Calculated properties

## Al2BAs3 (#156), selenium on the arsenic site (Se_As) (next to 1 B), 1 out of 12
LDA results
remark: doubtful: it includes the strain energy of another functional's geometry
ΔE_sub: 0.31 eV

## ZrTi2N3 (#10)
PBEsol results
computed band gap: 0.00 eV